Simulation summary

## melt-quenched amorphous InGaZnO<sub>4</sub> (quench rate 3 K/ps), O atom (bonded to 1 Ga and 3 Zn; 2.08 Å from the defect) at interstitial H (charge -1; as a hydroxyl; nearest metals Ga at 2.4 Å, Ga at 2.5 Å, Zn at 2.5 Å, Ga at 2.8 Å and In at 2.8 Å)
r²SCAN results
remark: such values missed their lab check; a learned potential made the glass; the structure isn't a minimum in HSE06; metals trap two of the electrons, and in HSE06 such forms are almost never as stable as charge +1; includes a lasting rearrangement of the glass
¹⁷O quadrupolar coupling constant C_Q: -2.54 MHz
EFG asymmetry parameter η: 0.64